DFT-r2SCAN gives In on a CdZnTe2(110) substrate an interface energy of -0.08 J m-2.
r²SCAN+rVV10 gives Cm InGa3N4(010) [wurtzite (11-20)]/Ibam Na3AgO2(001) a W_sep of 1.51 J m-2, a shortest interatomic distance across the interface of 1.93 Å and a dipole-induced potential shift at the interface of 3.36 eV.
r²SCAN+rVV10 with HSE06 band edges gives a film of Ir(111) on CaO(001) an electron barrier height of 3.29 eV.
dielectric-dependent PBE0 gives a film of amorphous Hf0.8Zr0.2O1.45N0.36 on Si (remark: a learned potential made the glass; this method failed its lab check) a computed insulator band gap of 4.635 eV.
r²SCAN+rVV10 predicts that Fd-3m MgAl2O4(100)/Fm-3m Pd(100) (remark: this method missed its lab check) has an out-of-plane static dielectric constant of the film of 7.96.
DFT-r2SCAN gives interstitial Cl at the Y3Si5(0001)/Si(111) interface (at a coverage of 1.3 × 10¹⁴ atoms cm⁻²) (remark: another sort of site lies lower; a lone dopant may differ; an idealized interface; this method failed its lab check) a relative energy of an interstitial in bulk silicon (main interface site as zero) of 3.01 eV, a relative energy of the interface interstitial (main interface site as zero) of 0.00 eV, an energy difference, bulk interstitial in Y3Si5 minus principal interface site of 0.93 eV and an E_rel (Si site, Y3Si5 interior, main interface site = 0) of -0.26 eV.
DFT-r2SCAN gives a Mn3Ta gate electrode on amorphous ZrO2 (remark: a learned potential made the glass) a work function Φ of the detached electrode of 4.157 eV and an ideal work of separation with unrelaxed surfaces of 3.235 J m-2.
r²SCAN+rVV10 gives I41/amd HfSiO4(101) on F-43m ZnSe(110) a W_sep of 0.58 J m-2, a shortest interatomic distance across the interface of 1.98 Å and a dipole-induced potential shift at the interface of -1.22 eV.
DFT-r2SCAN predicts that an AlFe gate electrode on amorphous ZrO2 (remark: a learned potential made the glass; this method failed a lab check: effective work function on HfO₂) has a gate electrode EWF of 3.718 eV.
DFT-r2SCAN predicts that a crystalline NbWC2 gate electrode on amorphous Al2O3, with 7 O/nm² at the interface (remark: a learned potential made the glass; this method failed its lab check) has a gate electrode EWF of 5.034 eV.
r²SCAN+rVV10 predicts that a film of Pb(111) on Ti-terminated Ti5Si3(0001) has a W_sep of 1.92 J m-2, a work of adhesion (capped at twice the metal surface energy) of 0.93 J m-2, a contact angle of 0 ° and a film–substrate separation of 1.55 Å.
r²SCAN+rVV10 gives Fm-3m Ir(110)/P21/m PbTi3O7(100) a shortest interatomic distance across the interface of 1.92 Å and a dipole-induced potential shift at the interface of 1.71 eV.
r²SCAN+rVV10 with HSE06 band edges predicts that C2/m CuAl(10-1) on a F-43m ZnS(110) substrate (remark: this method failed a lab check: a barrier's change between two metals on one substrate) has an electron barrier height of 1.39 eV and a hole barrier height of 2.01 eV.
HSE06 with r²SCAN's spin-orbit shift gives PtTeS on WTeS a computed band gap of WTeS of 1.649 eV and a computed band gap of PtTeS of 1.230 eV.
DFT-r2SCAN gives amorphous Lu1O1.29N0.14 on GaN (remark: a learned potential made the glass) a volumetric mass density of the gate dielectric of 9.462 g/cm^3 and a high-frequency dielectric constant of the insulator of 3.978.
HSE06 + SOC gives the Al0.1875Ga0.8125P0.6875Sb0.3125/Ge heterojunction, (110) orientation, at the in-plane lattice constant of Ge a valence band lineup (Al0.1875Ga0.8125P0.6875Sb0.3125 measured from Ge) of -0.521 eV, a computed band gap of Al0.1875Ga0.8125P0.6875Sb0.3125 of 1.492 eV and a computed band gap of Ge of 0.716 eV.
a dielectric-dependent hybrid + SOC predicts that the β-AlxIn1−xGaO3 (x = 0.5)/β-(AlxGa1−x)2O3 (x = 0.125) heterojunction, (010) orientation, at the in-plane lattice constant of β-Ga2O3 has a conduction band lineup (β-Al0.25Ga1.75O3 measured from β-Al0.5In0.5GaO3) of 0.371 eV, a computed band gap of β-Al0.5In0.5GaO3 of 4.691 eV and a computed band gap of β-Al0.25Ga1.75O3 of 5.240 eV.
r²SCAN+rVV10 with dielectric-dependent hybrid r²SCAN band edges gives I-42d CuInSe2(110) on I-42d CuAlTe2(110), fit 3 (remark: this method missed its lab check) a valence band lineup (CuInSe2 measured from CuAlTe2) of -0.11 eV and a conduction band lineup (CuInSe2 measured from CuAlTe2) of -1.57 eV.
r²SCAN with HSE06 band edges predicts that NiAs2 on an AlSb(001) substrate (remark: this method failed its lab check) has an electron barrier height of 1.19 eV and a hole barrier height of 0.38 eV.
DFT-r2SCAN predicts that RuAl on a CdSe(0001) substrate has an interface energy of 0.82 J m-2.
r²SCAN+rVV10 gives P6/mmm YSi2(11-20)/P-3m1 Nd2O2Se(0001) (remark: this method failed a lab check: work of separation) a W_sep of 1.47 J m-2.
DFT-r2SCAN predicts that YIn on In2AsP(001) has an interface energy of -1.15 J m-2.
DFT-r2SCAN predicts that amorphous La0.6Ca0.4O1.3 on GaN (remark: a learned potential made the glass) has a volumetric mass density of the gate dielectric of 4.748 g/cm^3 and a high-frequency dielectric constant of the insulator of 3.702.
DFT-r2SCAN gives crystalline Ti3YN4 on amorphous HfO2 with 2 O/nm² between them (remark: a learned potential made the glass; this method failed its lab check) a gate electrode EWF of 4.186 eV.
r²SCAN+rVV10 with HSE06 band edges predicts that Cmce Ga(111) on a P212121 BaGeO3(001) substrate (remark: this method failed a lab check: a barrier's change between two metals on one substrate) has an electron barrier height of 1.02 eV and a hole barrier height of 4.49 eV.
r²SCAN+rVV10 predicts that I4/mcm V5Si3(101)/P4/ncc Sr3SiO5(110) (remark: this method failed a lab check: work of separation) has a W_sep of 1.60 J m-2.
DFT-HSE06 gives Se substituting for Ge or Si at the PtSi(110)/Si0.5Ge0.5(111) interface (at a coverage of 1.25 × 10¹⁴ atoms cm⁻²) (remark: the Fermi level reaches a band edge; an idealized interface; the same calculation in r2SCAN failed its lab check) an n-SBH shift relative to the undoped interface of -0.23 eV.
r²SCAN with HSE06 band edges predicts that Cr3Ga on a GaN(10-10) substrate (remark: this method failed its lab check) has an electron barrier height of 0.63 eV and a hole barrier height of 2.52 eV.
r²SCAN with HSE06 band edges gives Be on GaP(110) (remark: this method failed a lab check: a barrier's change between two contacts on one III–V crystal; this method failed a lab check: a barrier's change between two nitrides or other such compounds on Si or Ge) an electron barrier height of 0.91 eV and a hole barrier height of 1.33 eV.
HSE06 + SOC gives the In0.3125Al0.1875Ga0.5Sb/In0.4375Al0.5625As0.4375Sb0.5625 heterojunction, (001) orientation, at the in-plane lattice constant of GaSb a conduction band lineup (In0.4375Al0.5625As0.4375Sb0.5625 measured from In0.3125Al0.1875Ga0.5Sb) of -0.074 eV, a valence band lineup (In0.3125Al0.1875Ga0.5Sb measured from In0.4375Al0.5625As0.4375Sb0.5625) of 0.506 eV, a computed band gap of In0.3125Al0.1875Ga0.5Sb of 0.676 eV and a computed band gap of In0.4375Al0.5625As0.4375Sb0.5625 of 1.108 eV.
DFT-HSE06 predicts that I-42d CuInSe2(110) on Fd-3m Ge(110) (remark: this method missed its lab check) has a conduction band lineup (CuInSe2 measured from Ge) of -0.73 eV. Experimentally, the interface of Ge with CuInSe2 has a conduction band offset of 0.25 eV (in size, amorphous Ge on fractured CuInSe2, staggered gaps, photoemission).
r²SCAN+rVV10 gives Fd-3m MgAl2O4(100) on Fm-3m Cu(100) (remark: this method missed its lab check) an out-of-plane ε_∞ of the film of 2.94.